DFT results

At the DD-PBE0 on HSE06 geometries level, the zinc–fluorine complex (Zn$_{In}$–F$_{i}$) in bixbyite In$_{2}$O$_{3}$ [Ia$\bar{3}$] (charge -1, spin 1/2, on the In site with 6 O at a mean 2.18 Å, about C1 symmetry, nucleus: In with 1 F at 2.15 Å and 6 O at 2.15 to 2.28 Å, 2.2 Å from the atom with the most spin) (remark: the isotropic part lacks core polarization) shows a ¹¹⁵In isotropic hyperfine constant of -70.4 MHz and a ¹¹⁵In anisotropic HF coupling A$_{aniso}$ (A∥ = A$_{iso}$ + 2A_aniso) of -1.11 MHz.